When InAlP2Se8 (space group P222) is calculated with r2SCAN and r2SCAN+rVV10 (remark: signs depend on the cell's orientation), the ionic part of the EO coefficient r41 is -2.22 pm/V, the ionic part of the EO coefficient r52 is -0.65 pm/V and the ionic part of the EO coefficient r63 is -0.26 pm/V.